Computed values

* MgHf2Zr3N6 in C2/m: r2SCAN reflectance (λ = 450 nm) 24 %, reflectance (λ = 550 nm) 72 %, reflectance (λ = 633 nm) 80 %, reflectance (λ = 650 nm) 81 %
* SnNb3Ti4 in P4/mmm: r2SCAN principal component of the electric field gradient at the titanium site -1.31 ×10²¹ V/m², asymmetry parameter η of the Ti EFG tensor 0.83, unsigned quadrupole coupling constant (QCC) of Ti 7.80 MHz, highest Ti NQR frequency 1.55 MHz, principal component of the electric field gradient at the tin site 0.88 ×10²¹ V/m², asymmetry parameter η of the Sn EFG tensor 0.00
* TiTeSe in P2_1/m: r2SCAN+rVV10 density of states at the Fermi level with spin-orbit coupling 0.31 per eV per atom
* MnCr2Se2S2 in F-43m: r2SCAN Pugh's ratio B/G 2.39, longitudinal sound velocity v_L 5.22 km s⁻¹, transverse wave speed c_T 2.70 km s⁻¹, mean sound velocity v_m 3.02 km s⁻¹, T_D 332 K, amorphous limit of the lattice thermal conductivity 0.80 W m⁻¹ K⁻¹
* VNaRb2OF5 in I4mm: r2SCAN+U absolute difference between majority- and minority-spin VBM energies 2.36 eV, energy of the other spin channel's band edge above the conduction band minimum 0.79 eV
* ThNaCsF6 in P-3: HSE06 calculated band gap E_g 8.9 eV
* Cu4La3SrO10 in Pm: r2SCAN net magnetic moment μ 0.0 μ_B/atom
* Y4C2BiSb in P-6m2: r2SCAN density of states at the Fermi level with spin-orbit coupling 0.30 per eV per atom
* VThB4 in Cmmm: r2SCAN bulk resistivity times mean free path along the axis where the product is largest 148 ×10⁻¹⁶ Ω m²
* SnIn5Ba5 in P-6m2: r2SCAN unscreened Drude plasma energy 1.93 eV, smallest principal value of unscreened ħω_p 1.67 eV, first (lowest) plasmon energy 9.60 eV, negative of the ratio of the real to the imaginary part of the permittivity at 633 nm 0.04, solar energy absorption of an opaque layer 47 %, visible light transmittance of a 10 nm film 27 %
* LiTl2CuS2 in Ibam: r2SCAN+rVV10 c-axis hole effective mass 0.36 mₑ, m*_h,b 0.99 mₑ, hole effective mass along the a axis 1.4 mₑ
* AlGa2Co in Cmcm: r2SCAN σ_abs/V for a small spherical nanoparticle in water at λ = 400–700 nm 7.3 μm²/μm³, σ_abs/V for a small spherical nanoparticle in water at λ = 700–1350 nm 3.6 μm²/μm³
* Y2BC2 in I4/mmm: r2SCAN D(E_F) 0.47 per eV per atom
* RhLuLa2O6 in P2_1/c: r2SCAN + SOC SOC-induced valence-band spin splitting 0.00 meV, α (VB spin splitting) 0.00 eV Å, conduction-band spin splitting Δ_c 0.00 meV, spin-splitting strength α in the conduction band 0.00 eV Å
* AuAsSe in P2_1/c: r2SCAN + SOC SOC-induced valence-band spin splitting 0.00 meV, α (VB spin splitting) 0.00 eV Å, conduction-band spin splitting Δ_c 0.00 meV, spin-splitting strength α in the conduction band 0.00 eV Å
* HfNi2Ge in Cmcm: r2SCAN principal component of the electric field gradient at the nickel site -2.08 ×10²¹ V/m², asymmetry parameter η of the Ni EFG tensor 0.69, unsigned quadrupole coupling constant (QCC) of Ni 8.13 MHz, highest Ni NQR frequency 4.37 MHz, principal component of the electric field gradient at the hafnium site -7.31 ×10²¹ V/m², asymmetry parameter η of the Hf EFG tensor 0.26